Calculated properties

Formula	Space group	Case	Method	Remark	Conduction-band effective mass [m_0]
GaAl3N4	C2/m	-	r²SCAN+D4	-	0.40
MgHg2Cd2Te5	R3m	on the lattice of MgHg2Zn2Te5	PBEsol	doubtful: the gap is so narrow that the bands may be inverted	0.03
orthorhombic Cd₃MgS₂Te₂	Pmm2	-	MN15-L	-	0.15
tetragonal Li₂GeBr₄	I4/mmm	-	HSE06	-	0.20
Ge2BiNbO6	R3	on the lattice of Sn2BiNbO6	r²SCAN+rVV10	-	3.79
InAl3O6	C2/m	-	r2SCAN	-	0.37
triclinic C₆H₁₄N₄O₄Te₂	P-1	-	r²SCAN+D3(BJ)-ATM	doubtful	3.44
trigonal CdZn₅Se₄Te₂	P31m	-0.8% isotropic strain within the (0001) plane	PBEsol	-	0.09
orthorhombic aluminum oxide bromide	Pmmn	-	r²SCAN+rVV10+SOC	-	0.32
rock-salt aluminium nitride	-	ε_[110] = -1%, uniaxial	r2SCAN	doubtful	0.40
W2Mo2SSe7	P3m1	+0.5% biaxial strain in the (0001) plane	LDA	-	0.68
trigonal ScTlSe₂O₈	P-3m1	-	r2SCAN	-	0.66
tetragonal MgCdZnSnS₄	I-4	-	r2SCAN	-	0.54
MgCu2SiSe4	Pmn21	-	r2SCAN	-	0.17
rhombohedral KBa₂O₆Br	R-3	-	revTPSS	-	0.64
NaScAg2Cl6	R3	at 6 GPa	HSE06	doubtful	2.43